Simulation summary

1. ordered Hf$_{0.5}$Zr$_{0.5}$O$_{2}$ (#2), Al interstitial (Al$_{i}$), an ordered alloy: r²SCAN with HSE06 band edges (remark: a lower state may be missing; a charge may not be stable; the host's gap may be too narrow) E(0/+) - E$_{VBM}$ 4.88 eV, E$_{CBM}$ - E(0/+) 0.49 eV
2. zeta-Nb$_{2}$O$_{5}$, N interstitial (N$_{i}$): HSE06 (remark: a lower state may be missing; the host's gap is unsure; this method missed its lab check) E(−/0) - E$_{VBM}$ 3.07 eV, E$_{CBM}$ - E(−/0) 1.01 eV, E(3−/−) - E$_{VBM}$ 3.75 eV, E$_{CBM}$ - E(3−/−) 0.33 eV
3. orthorhombic perovskite ZrPbO$_{3}$ (#55), Ru interstitial (Ru$_{i}$): r²SCAN with HSE06 band edges (remark: a lower state may be missing; less sure for a partly filled d or f shell; the host's gap is unsure) E(2+/4+) - E$_{VBM}$ 1.35 eV, E$_{CBM}$ - E(2+/4+) 2.51 eV, E(+/2+) - E$_{VBM}$ 2.06 eV, E$_{CBM}$ - E(+/2+) 1.80 eV, E(0/+) - E$_{VBM}$ 2.50 eV, E$_{CBM}$ - E(0/+) 1.36 eV
4. luzonite-type Ga$_{0.75}$Al$_{0.25}$As, substitutional C on the Ga site (CGa), an ordered alloy: G₀W₀@r²SCAN + r²SCAN relaxation energies (remark: not converged with the cell's size; not checked against measurements) E(0/+) - E$_{VBM}$ 1.26 eV, E(−/0) - E$_{VBM}$ 1.42 eV
5. low quartz (SiO$_{2}$), complex of substitutional C on the O site and substitutional C on the Si site (CO–CSi), in its lowest form at each charge: HSE06 (remark: not checked against measurements) E(0/+) - E$_{VBM}$ 3.31 eV
6. ordered Ga$_{0.125}$Al$_{0.875}$N (#8), substitutional Ir on the Ga site (IrGa), an ordered alloy: HSE06 (remark: spin-orbit coupling matters here, and is left out; less sure for a partly filled d or f shell; the host's gap may be too narrow) E(+/2+) - E$_{VBM}$ 1.53 eV, E$_{CBM}$ - E(+/2+) 3.69 eV, E(0/+) - E$_{VBM}$ 2.22 eV, E$_{CBM}$ - E(0/+) 3.01 eV, E(−/0) - E$_{VBM}$ 3.10 eV, E$_{CBM}$ - E(−/0) 2.12 eV
7. ordered Mg$_{0.75}$Cd$_{0.25}$Te (#215), substitutional Pd on the Cd site (PdCd), an ordered alloy: HSE06 (remark: spin-orbit coupling matters here, and is left out; less sure for a partly filled d or f shell; the host's gap may be too narrow) E(0/+) - E$_{VBM}$ 0.37 eV, E$_{CBM}$ - E(0/+) 2.38 eV, E(−/0) - E$_{VBM}$ 1.24 eV, E$_{CBM}$ - E(−/0) 1.52 eV, E(2−/−) - E$_{VBM}$ 2.43 eV, E$_{CBM}$ - E(2−/−) 0.33 eV
8. Co_i in Si-rich a-SiN:H with 13 at.% H, mean over cells' lowest sites: DD-PBE0 on r²SCAN geometries (remark: not checked against measurements; the glass is a bond-switching model; this method may prefer other sites; charge or spin leaves the guest in some cells) E(+/2+) - E$_{VBM}$ 0.48 eV
9. MgZnO2 (Pmc21), interstitial F, an ordered alloy: r²SCAN with HSE06 band edges + a polaron self-interaction correction (remark: a lower state may be missing; a charge may not be stable; the host's gap may be too narrow; the carriers probably lie mostly on the host's atoms) E(−/0) - E$_{VBM}$ 1.70 eV, E$_{CBM}$ - E(−/0) 2.17 eV
10. cubic diamond (C), substitutional Cd (CdC), net spin 1 μB at charge -1 and 0 μB at charge -2: DD-r²SCAN E(2−/−) - E$_{VBM}$ 3.66 eV, E$_{CBM}$ - E(2−/−) 1.93 eV
11. GaAs, complex of antisite As on the Ga sublattice and a Ga-site vacancy (AsGa–VGa), net spin 2 μB at charge +1 and 1 μB at charge 0: r2SCAN (remark: the same atoms are lower as another defect; the spin is unsure; depends on the cell's size; this method missed its lab check) E(0/+) - E$_{VBM}$ 0.01 eV, E$_{CBM}$ - E(0/+) 0.95 eV
12. ordered In$_{0.5}$Al$_{0.5}$P (#115), substitutional Mn on the In site (MnIn): r²SCAN with HSE06 band edges (remark: less sure for a partly filled d or f shell; this method missed its lab check) E(0/+) - E$_{VBM}$ 0.18 eV, E$_{CBM}$ - E(0/+) 2.08 eV, E(−/0) - E$_{VBM}$ 0.68 eV, E$_{CBM}$ - E(−/0) 1.59 eV
13. ordered In0.25Al0.75As (P-43m, no. 215), Bi dopant on an Al site, an ordered alloy: DD-RSH-CAM (remark: spin-orbit coupling matters here, and is left out) E(+/2+) - E$_{VBM}$ 0.53 eV, E$_{CBM}$ - E(+/2+) 1.73 eV, E(0/+) - E$_{VBM}$ 1.02 eV, E$_{CBM}$ - E(0/+) 1.23 eV
14. monoclinic ZrO2 (P21/c), Bi on Zr's site, net spin 0 μB at charge +1 and 1 μB at charge 0: DD-r²SCAN (remark: one charge is never the lowest (negative U)) E(0/+) - E$_{VBM}$ 2.49 eV, E$_{CBM}$ - E(0/+) 3.52 eV
15. GaP, antisite P on the Ga sublattice (PGa), net spin 0 μB at charge +2 and 1 μB at charge +1: HSE06 E(+/2+) - E$_{VBM}$ 1.10 eV, E$_{CBM}$ - E(+/2+) 1.16 eV
16. CuAu-type In$_{0.5}$Ga$_{0.5}$As, antisite In on the As sublattice (InAs), an ordered alloy, in its lowest form at each charge: r2SCAN (remark: the spin is unsure; not checked against measurements) E(0/+) - E$_{VBM}$ 0.05 eV, shift per unit pressure of the (+1/0) defect level measured from the valence band edge, E$_{T}$ − E$_{V}$ -26 meV/GPa, shift per unit pressure of the (+1/0) trap depth measured from the conduction band edge, E$_{C}$ − E$_{T}$ 122 meV/GPa